Simulation summary

gas-phase reaction SiH3(NH2) → SiH2 + NH3 by transition-state theory on ωB97M-V//PBE0-D3(BJ) (remark: not checked against measurements) → log10(k∞/s⁻¹) at 200 °C -20.2, log10(k∞/s⁻¹) at 300 °C -14.4, log10(k∞/s⁻¹) at 400 °C -10.2
gas-phase reaction SbH2(OiPr) → SbH3 + Me2CO by transition-state theory on ωB97M-V//PBE0-D3(BJ) (remark: not checked against measurements) → log10(k∞/s⁻¹) at 200 °C -11.2, log10(k∞/s⁻¹) at 300 °C -6.9, log10(k∞/s⁻¹) at 400 °C -3.9
gas-phase reaction Sc(NMe2)3 → ScH(NMe2)2 + MeN=CH2 by transition-state theory on PBE0-D3(BJ) (remark: not checked against measurements; the saddle lies below the separated products) → log10(k∞/s⁻¹) at 200 °C -3.3, log10(k∞/s⁻¹) at 300 °C 0.7, log10(k∞/s⁻¹) at 400 °C 3.4
the gas-phase reaction GeH3(nPr) → GeH4 + propene by transition-state theory on r2SCAN-D4//ωB97M-V (remark: not checked against measurements) → log10(k∞/s⁻¹) at 200 °C -21.2, log10(k∞/s⁻¹) at 300 °C -15.2, log10(k∞/s⁻¹) at 400 °C -10.9
the gas-phase reaction InCl2(NHEt) → InHCl2 + HN=CHMe by transition-state theory on ωB97M(2)//PBE0-D3(BJ) (remark: not checked against measurements) → log10(k∞/s⁻¹) at 200 °C -3.9, log10(k∞/s⁻¹) at 300 °C -0.9, log10(k∞/s⁻¹) at 400 °C 1.2
the gas-phase reaction SeHCl → Se + HCl by transition-state theory on r2SCAN-D4//ωB97M-V (remark: not checked against measurements; the products need a change of spin) → log10(k∞/s⁻¹) at 200 °C -8.3, log10(k∞/s⁻¹) at 300 °C -4.5, log10(k∞/s⁻¹) at 400 °C -1.8
gas-phase reaction Zr(NHEt)(NMe2)3 → ZrH(NMe2)3 + HN=CHMe by transition-state theory on ωB97M-V//PBE0-D3(BJ) (remark: not checked against measurements; the saddle lies below the separated products) → log10(k∞/s⁻¹) at 200 °C -5.3, log10(k∞/s⁻¹) at 300 °C -2.1, log10(k∞/s⁻¹) at 400 °C 0.1
gas-phase reaction GeMe3(NEtMe) → GeMe3(NHMe) + C2H4 by transition-state theory on CCSD(T)//PBE0-D3(BJ) (remark: not checked against measurements) → log10(k∞/s⁻¹) at 200 °C -15.5, log10(k∞/s⁻¹) at 300 °C -10.5, log10(k∞/s⁻¹) at 400 °C -7.0